DFT results

Hf₅Mn₄Fe (P4/mmm, no. 123) by DFT (r2SCAN) => states at Fermi level with spin-orbit coupling 0.87 per eV per atom, cohesive energy with spin-orbit coupling 4.80 eV/atom
Hg₃H₂As₂O₈ (C2/c, no. 15) by hybrid DFT (HSE06) => calculated band gap 3.5 eV